[SG4] cubic RbVN2 (space group Fd-3m), constrained to the CsVN2 lattice: incompressibility = 101 GPa
[DFT-HSE06] orthorhombic Y2Ni3 (space group Cmce), constrained to the Sc2Ni3 lattice: incompressibility = 177 GPa
[HISS] tetragonal Hf2FeCu (space group P4/mmm): incompressibility = 157 GPa
[PET-OMat-S (machine-learned potential)] La4PtCu2Pd (space group Pmm2): incompressibility = 59 GPa
[SevenNet-l3i5 (machine-learned potential)] trigonal Cr4VSe8 (space group P-3m1): incompressibility = 45 GPa
[LDA+SOC] A-type Y2O3 (space group P-3m1): incompressibility = 163 GPa [experimental value: Y2O3 (Ia-3): bulk modulus = 145 GPa]
[DFT-r2SCAN] cubic Y3InN (space group Pm-3m): incompressibility = 92 GPa
[SOGGA] tetragonal BeCdSe2 (space group I-42d): incompressibility = 66 GPa
[DFT-PBEsol] cubic VRu3 (space group Pm-3m): incompressibility = 306 GPa
[DFT-PBEsol] trigonal CsLuZnF6 (space group P312), constrained to the CsScZnF6 lattice: incompressibility = 42 GPa
[SevenNet-0 (machine-learned potential)] Ti3PbO (space group Pm-3m): incompressibility = 186 GPa
[PET-OMat-S (machine-learned potential)] cubic SrVF6 (space group Fm-3m): incompressibility = 49 GPa
[MACE-MPA-0 (machine-learned potential)] monoclinic HfAu4Cd (space group C2/m): incompressibility = 117 GPa
[DFT-HSE06] tetragonal Pd2AuIn (space group P4/mmm): incompressibility = 147 GPa
[PET-OMat-S (machine-learned potential)] PdMoO4 (space group P2/c): incompressibility = 114 GPa
[DFT-PBEsol] cubic Cu2Ge (space group Fm-3m): incompressibility = 116 GPa
[SevenNet-0 (machine-learned potential)] monoclinic La3Zn2Cd4 (space group C2/m): incompressibility = 45 GPa
[MACE-MPA-0 (machine-learned potential)] cubic Mg2SnS4 (space group Fd-3m): incompressibility = 64 GPa
[SevenNet-0 (machine-learned potential)] rhombohedral Pb4Sn3Te7 (space group R3m): incompressibility = 39 GPa
[DFT-r2SCAN] cubic Ba2IrPdO6 (space group Fm-3m) (remark: doubtful: the cells may be in different spin or electronic states, so their differences needn't come from the stated change): incompressibility = 139 GPa
[DFT-r2SCAN] tetragonal VPO5 (space group P4/nmm), P4/nmm before relaxation: incompressibility = 69 GPa
[DFT-PBEsol] hexagonal Ba3As2P (space group P-62m): incompressibility = 39 GPa
[PET-OMat-S (machine-learned potential)] hexagonal CrFe3 (space group P-6m2): incompressibility = 182 GPa
[DFT-PBEsol] trigonal Lu3TiSn2N2 (space group P3m1): incompressibility = 120 GPa
[PET-OMat-S (machine-learned potential)] BaCu2P2 (space group I4/mmm): incompressibility = 65 GPa
[PET-OMAD-S (machine-learned potential)] BaSn6 (space group Cmcm): incompressibility = 37 GPa
[PET-OMat-S (machine-learned potential)] monoclinic Na2Cu2CrTe4 (space group C2/m): incompressibility = 32 GPa
[DFT-r2SCAN] tetragonal CuTi2Sb3 (space group P-4m2), constrained to the CuTa2Sb3 lattice: incompressibility = 102 GPa
[PET-MAD-S 1.6+D3(BJ) (machine-learned potential)] rhombohedral CsClF6 (space group R-3): incompressibility = 19 GPa
[PET-OMAD-S (machine-learned potential)] tetragonal LiAlS2 (space group I-42d): incompressibility = 46 GPa
[DFT-PBEsol] tetragonal WNi5Al4 (space group P4/mmm): incompressibility = 194 GPa
[DFT-r2SCAN] Ti4VSn3 (space group I4/mmm): incompressibility = 109 GPa